With DFT-r2SCAN, we obtain for IrF4 (iridium tetrafluoride) (space group Fdd2, no. 43) (at 300 K) a lattice thermal conductivity within one 100 nm grain (a) of 3.4 W/(m K), a lattice thermal conductivity within one 100 nm grain (b) of 4.0 W/(m K) and a lattice thermal conductivity within one 100 nm grain (c) of 1.6 W/(m K).